crystal; functional; remark; electronic reaction energy [eV]; reaction free energy with each gas at 1 bar (200 °C) [eV]; reaction free energy with each gas at 1 bar (300 °C) [eV]; reaction free energy with each gas at 1 bar (400 °C) [eV]
reaction ScCp3(g) + 1/2 Si2Cl6(g) + 3 H2(g) → ScSi(s) + 3 CpH(g) + 3 HCl(g); r2SCAN+rVV10//rev-vdW-DF2; this method missed its lab check, putting depositions too far uphill; 4.14; 2.85; 2.56; 2.28
reaction NiCp2(g) + 1/3 (CH3)2NNH2(g) → Ni(s) + 2 CpH(g) + 2/3 HCN(g); RPBE//rev-vdW-DF2; this method missed its lab check, putting depositions too far uphill; -0.12; -1.24; -1.44; -1.65